DFT results

[r²SCAN+rVV10] a-SiCaAlOx (Si:Ca:Al = 50:27:23) (remark: a learned potential made the glass): harmonic heat capacity (100 K) = 0.282 J/(g K), harmonic heat capacity (150 K) = 0.436 J/(g K), harmonic heat capacity (200 K) = 0.561 J/(g K), harmonic heat capacity (250 K) = 0.661 J/(g K), harmonic heat capacity (300 K) = 0.743 J/(g K), harmonic heat capacity (400 K) = 0.862 J/(g K)
[r²SCAN+rVV10] amorphous Hf51La49 oxide (remark: a learned potential made the glass): harmonic heat capacity (100 K) = 0.140 J/(g K), harmonic heat capacity (150 K) = 0.199 J/(g K), harmonic heat capacity (200 K) = 0.243 J/(g K), harmonic heat capacity (250 K) = 0.274 J/(g K), harmonic heat capacity (300 K) = 0.295 J/(g K), harmonic heat capacity (400 K) = 0.322 J/(g K)
[DFT-r2SCAN] W–Cu–P amorphous alloy (56 at.% W, 39 at.% Cu and 5 at.% P) (remark: a learned potential made the glass; some cells are partly ordered): harmonic heat capacity (100 K) = 0.129 J/(g K), harmonic heat capacity (150 K) = 0.158 J/(g K), harmonic heat capacity (200 K) = 0.171 J/(g K), harmonic heat capacity (250 K) = 0.178 J/(g K), harmonic heat capacity (300 K) = 0.182 J/(g K), harmonic heat capacity (400 K) = 0.187 J/(g K)
[DFT-r2SCAN] amorphous Fe89Hf11 (remark: a learned potential made the glass; some cells are partly ordered): harmonic heat capacity (100 K) = 0.205 J/(g K), harmonic heat capacity (150 K) = 0.271 J/(g K), harmonic heat capacity (200 K) = 0.305 J/(g K), harmonic heat capacity (250 K) = 0.323 J/(g K), harmonic heat capacity (300 K) = 0.333 J/(g K), harmonic heat capacity (400 K) = 0.344 J/(g K)